{"compound": "IrGaAl₄", "space_group": "Fddd", "system": "iron incorporated on the iridium sublattice, substitution level 1/4", "method": "HSE", "density of states within about 0.4 eV of the Fermi level [states/eV per atom]": 0.317}
{"compound": "Cd₃Zn₃Se₅Te", "space_group": "P3m1", "method": "DD-r2SCANH", "calculated widest gap near the Fermi level [eV]": 1.752, "calculated gap between filled and empty levels [eV]": 1.752}
{"compound": "ordered In₀.₈Ga₀.₂P", "space_group": "I4̄", "system": "neutral phosphorus on the indium site, relative to the pure elements, supercell of 30 atoms", "method": "SevenNet-l3i5 (machine-learned potential)", "defect formation energy [eV]": 1.49}
{"compound": "TaCo2Al", "space_group": "Fm-3m", "system": "Au substituting for Co, 1 in 16", "method": "GGA-PBEsol", "substitution energy [eV]": 1.66}
{"compound": "Nb₄GeC₂Sb", "space_group": "P6̄m2", "system": "neutral vacant niobium site (site 1 of 2), relative to the pure elements, supercell of 32 atoms", "method": "HSE", "remark": "doubtful: it includes the strain energy of another functional's geometry", "defect formation energy [eV]": 2.87}
{"compound": "Al4AsP3", "space_group": "Pm-3m", "method": "GGA-PBEsol", "bulk modulus [GPa]": 104}
{"compound": "Y₂FeC₄", "space_group": "Ibam", "system": "neutral vacant carbon site (6-fold site), 28-atom host supercell", "method": "HSE", "density of states within about 0.4 eV of the Fermi level [states/eV per atom]": 0.248}
{"compound": "TaW3", "space_group": "Immm", "method": "EAM (force field)", "lowest optical phonon at the zone centre (negative if imaginary) [cm⁻¹]": 117.4}
{"compound": "Pb₂HfRuO₆ (100)", "space_group": "I4/m", "system": "slab thickness = 11.3 Å", "method": "TM", "net moment [μB per atom]": 0.20}
{"compound": "Rb₂ZrF₆", "space_group": "P3̄m1", "system": "chlorine incorporated on the fluorine sublattice, substitution level 1/18", "method": "r²SCAN", "substitution energy [eV]": 2.38}
{"compound": "PtFeO₂ (112̄0)", "space_group": "R3̄m", "system": "slab thickness = 4.2 Å", "method": "r²SCAN", "surface energy [J/m²]": 1.27}
{"compound": "Pd2Al", "space_group": "I4/mmm", "system": "(110) surface, 14.5 Å film", "method": "r²SCAN", "work function [eV]": 4.72}
{"compound": "Sc₃Cu₄Si₂", "space_group": "P6̄2m", "system": "neutral copper on the silicon site, relative to the pure elements, supercell of 27 atoms", "method": "MACE-MPA-0 (machine-learned potential)", "defect formation energy [eV]": 1.57}
{"compound": "BaPd₂Ga (101̄0)", "space_group": "P6₃/mmc", "system": "slab thickness = 7.6 Å", "method": "r2SCAN+SOC", "work function [eV]": 3.04}
{"compound": "Y₆SiTe₃S₂", "space_group": "C2/m", "method": "PET-OMat-S (machine-learned potential)", "energy of formation [eV per atom]": -1.54}
{"compound": "CsNa₂CuS₂", "space_group": "I4/mmm", "method": "SevenNet-0 (machine-learned potential)", "remark": "without LO-TO splitting", "top optical phonon [cm⁻¹]": 401}